Computed values

[ωB97X-D3(BJ)] the transition state of the gas-phase protolysis Ga(CH3)(OH)2 + H2O → Ga(OH)3 + CH4, singlet path: unsigned imaginary frequency νi = 1421 cm^-1, Ga–H distance for the extra bond between the two reactants = 1.85 angstrom, Mayer bond order of the additional Ga–H bond between the two reactants = 0.13, Hirshfeld partial charge summed over the first reactant's atoms = 0.03 e
[r²SCAN + T-matrix and Boltzmann transport] ZnTe (zinc telluride), point defect Ge_Zn, neutral (remark: this method missed its lab check): kL (300 K, defect conc. 1e17 cm⁻³) = 17.8 W/m-K, phonon heat conductivity for 1 × 10¹⁸ defects per cubic centimetre at 300 K = 16.3 W/m-K, κph (T = 300 K, n_def = 1 × 10¹⁹ cm⁻³) = 12.3 W/m-K, 300 K lattice thermal conductivity at a defect density of 1E20 cm-3 = 7.40 W/m-K, κL at 300 K with 1 × 10²¹ defects/cm³ = 3.15 W/m-K
[DFT (PBEsol)] bixbyite indium sesquioxide [Ia-3], point defect N_O, charge -1: on-site spring constant k_min of nitrogen in the most compliant direction = 12.3 eV/Å², middle eigenvalue of the on-site force-constant matrix of N = 13.3 eV/Å², largest eigenvalue of the on-site force-constant matrix of N = 21.2 eV/Å²
[r²SCAN+rVV10//rev-vdW-DF2] reaction Rh(acac)(cod)* → Rh(acac)* + cod* on Rh(111) precovered with 1.3 acac per nm², 1.57 nm² cell, acac: acetylacetonate, cod: 1,5-cyclooctadiene (remark: the same calculation in rev-vdW-DF2 missed its lab check on clean surfaces' barriers; the slab's lower magnetic state isn't used): barrier height from the adsorbed reactant to the transition state = 2.47 eV, saddle-point energy with respect to the gaseous reactant = -0.58 eV
[transition-state theory on HSE06-D3(BJ)//r²SCAN+rVV10 with a CCSD(T) cluster correction] β-Si3N4(0001) surface with 6.0 NH2/nm² and 6.0 NH/nm², reaction N-SiH2(NEt2)* + N2H4 → N-SiH2(NHNH2)* + HNEt2 (co-reactant's ligand exchange; following N-H* + SiH2(NEt2)2 → N-SiH2(NEt2)* + HNEt2; the grafted Si is bonded to one NH of the surface), 1.50 nm² cell (remark: r2SCAN+rVV10 missed its lab check on barriers): log10(r/s⁻¹) per free site from the gas at 1 Torr and 100 °C = -13.7, log10(r/s⁻¹) per free site from the gas at 1 Torr and 200 °C = -10.4, log10(r/s⁻¹) per free site from the gas at 1 Torr and 300 °C = -8.3, log10(r/s⁻¹) per free site from the gas at 1 Torr and 400 °C = -6.7, decadic logarithm of the unimolecular rate constant (s⁻¹) for reaction of the adsorbed complex at 100 °C = -8.3, decadic logarithm of the unimolecular rate constant (s⁻¹) for reaction of the adsorbed complex at 200 °C = -4.0
[ωB97M-V//ωB97X-D3(BJ)] abstraction reaction B(CH3)3 + CF3 → B(CH2)(CH3)2 + CHF3 in the gas phase: Eckart κ(T) for the highest transition state at T = 100 °C = 4.6, Eckart κ(T) for the highest transition state at T = 200 °C = 2.6, Eckart κ(T) for the highest transition state at T = 300 °C = 1.9, Eckart κ(T) for the highest transition state at T = 400 °C = 1.6
[optB86b-vdW on r²SCAN geometries] TaN [P-6m2], Cd on N's site (remark: not checked against measurements; a structure wasn't relaxed in its final electronic state; may not be converged with the cell's size): E_sol(Cd) vs. bulk Cd and N2 = 13.49 eV
[ωB97M-V/SMD//B3LYP-D4 with no outer waters] [Cu(C3H4N2)2(OH)(H2O)2]+ in aqueous media, square pyramidal, doublet, ligand bound by 2 ring N, protonated at ring N ×2; ligand, in any protonation state: pyrazole: E_HOMO = -9.751 eV, E_LUMO (possibly a diffuse state) = -0.195 eV, implicit solvation energy = -250.5 kJ/mol, molecular dipole moment referenced to the center of mass = 5.58 D
[hybrid DFT (HSE06)] rhombohedral LaAlO3 [R-3c], F on O's site next to Mg on Al's site, in its lowest form at each charge (remark: rough, as the host's stress is far from linear; the supercell may bias an open shell's anisotropy; it may have changed its form; a charge isn't stable at this strain; not checked against measurements): ε(+2/+1) − E_VBM at -2% biaxial (001) strain = -0.116 eV
[hybrid DFT (HSE06)] α-quartz SiO2 [P3221], S on O's site next to a vacancy of O, charge +1, spin 1/2, about C1 symmetry, nucleus: Si with 2 O at 1.61 to 1.63 Å and 1 S at 2.10 Å, with the most spin (remark: this charge is never the stable one): Voronoi atomic spin population ρ = 0.663 electrons, integrated s spin density inside the atomic PAW sphere = 0.112 electrons, l = 1 component of the spin population in the atom's PAW sphere = 0.164 electrons, Nd↑ − Nd↓ in the atom's PAW sphere = 0.013 electrons
[ωB97X-D3(BJ)] gaseous LaCl2(OEt)⁺, doublet, cation of: dichloro(ethoxo)lanthanum: zero point energy (ZPE) = 1.861 eV
[DFT (r2SCAN)] monolayer NbOF2 (NbOI2 type), uniform polarization reversal at fixed lattice (remark: not checked against measurements): polarization switching barrier = 6.38 meV per 8-atom cell